Calculated properties

Formula  Space group  Case  Method  Remark  Result
ZrSnPt3Se10  P3m1  +0.8% biaxial strain in the (0001) plane  DFT-LDA  -  average DOS within approximately ±0.4 eV of the Fermi level 0.220 states/eV per atom
Cr2RhPt  Cmmm  on the lattice of V2RhPt  DFT (PBEsol)  -  bulk modulus B0 212 GPa
monoclinic Cu2GeO3  Cm, No. 8  -  HSE06 hybrid DFT  doubtful  computed E_gap 0.47 eV
Ca2MgAg4In3  P-4m2  -  r2SCAN+rVV10  -  volume 23.3 A^3/atom